{"compound": "ordered TaSe₁.₅Te₀.₅", "space_group": "P3m1", "method": "HSE06", "calculated E_gap [eV]": 0.00}